Simulation summary

Formula & Method & log10 p (cm^-3) & Acceptor level above the valence band maximum [eV] & log10 of the compensating charge density in e/cm³ & μ − μ$_{sat}$ [eV] \\
\hline
4H-SiC with aluminum and nitrogen doping concentrations of 10^20.2 and 10^19 cm^-3, respectively, grown at 1600 °C and anion share 1 & VASP (PBEsol) & 19.71 & 0.160 & 18.18 & 0.0352 \\